Simulation summary

* Pd13Pt2 (P-1): r²SCAN site moments (Pt) 0.55 μB